Simulation summary

crystal; theory; remark; adsorption energy from the free atom (negative if bound) [eV]
isolated W adatom on Ir(111) under 3% biaxial tensile strain; DFT (PBEsol); the same calculation in r2SCAN+rVV10 missed its lab check on metal adatoms; -7.994
single magnesium atom on the (100) face of rhodium; RPBE; the same calculation in r2SCAN+rVV10 missed its lab check on metal adatoms; -2.500
single hydrogen atom on the (100) face of platinum; RPBE; not checked against measurements; -2.815
isolated Na atom on TiN(111) capped with a complete layer of O on the lattice sites of the next N layer; rev-vdW-DF2; "the same calculation in r2SCAN+rVV10 missed its lab check on metal adatoms; an idealized termination"; -2.872
a single In adatom on Si(111), with one F on each top Si atom; rev-vdW-DF2; "the same calculation in r2SCAN+rVV10 missed its lab check on metal adatoms; an idealized termination"; -1.750
Al adatom on monolayer WSe₂, biaxial tensile strain ε = 1.5%, single-adatom limit; r²SCAN+rVV10; "this method missed its lab check on metal adatoms; may depend on the cell and k-mesh"; -1.080
a single In adatom on Ru(0001), with a full layer of H in fcc hollows; RPBE; the same calculation in r2SCAN+rVV10 missed its lab check on metal adatoms; -1.904
a single Ni adatom on Au(111) under 1.5% of biaxial compression; DFT (PBEsol); the same calculation in r2SCAN+rVV10 missed its lab check on metal adatoms; -3.495